Computed values

Formula  Symmetry  Functional  Formation energy [eV/atom]
Zr₂NiPd₃Al₂  P3m1  r²SCAN  -0.79
C₉H₁₃N₄NdO₉  P1̄  r²SCAN+rVV10  -0.81
LiTl₃Np₂Te₆  C2/m  r²SCAN+rVV10  -0.84
SrAuF6  P-1  r²SCAN  -2.27
La2ZnHfO6  R-3  r²SCAN  -3.31
Mg₂Ni₂In  Immm  r²SCAN  -0.15
Ca₃Sb₄  Cmcm  r²SCAN+rVV10  -0.88
ScCu₄Si₂  P4₂/mnm  r²SCAN  -0.37
SrBi  C2/m  r²SCAN+rVV10  -0.95
CaMg₂Se₃  Immm  r²SCAN  -1.72
Hf2AuZn6  P-3m1  r²SCAN  -0.20
Ti₅Ir₄Ga  P4/mmm  r²SCAN  -0.78
Cu2Ga  P-62m  r²SCAN  -0.08
YCo₂GeB  I4mm  r²SCAN  -0.47
BeInF₅  C2/c  r²SCAN  -3.09
HfAs₂O₇  C2/c  r²SCAN  -2.07
Ba2VO4  Pnma  r²SCAN+U  -2.95
Sc₂NiAgC  P4/mmm  r²SCAN  -0.42
Ba2Pd6GeSb  C2/m  r²SCAN  -0.68
Sr₄GeP₄  P4̄3n  r²SCAN+rVV10  -1.16
Mn₂Ni  I4₁/amd  r²SCAN  -0.16
ZnN₄H₈Cl₂  C2/m  r²SCAN+rVV10  -0.49
Co₃Pt  I4/mmm  r²SCAN  -0.07
MgVSiO5  P1  r²SCAN+U  -2.85
PdAu₄Zn  C2/m  r²SCAN  -0.15
gallosilicate bromide sodalite (Na₄Ga₃Si₃O₁₂Br)  -  r²SCAN  -2.48
NiCuGa₂  Pnma  r²SCAN  -0.20
VMnP₂  Pmc2₁  r²SCAN  -0.72
CrPdAs  Pnma  r²SCAN  -0.34
ScMn₃P₂  C2/m  r²SCAN  -0.79
La₂Au₃Zn₄Ge  P4̄m2  r²SCAN  -0.59
ZrRh2Al5  I4/mmm  r²SCAN  -0.83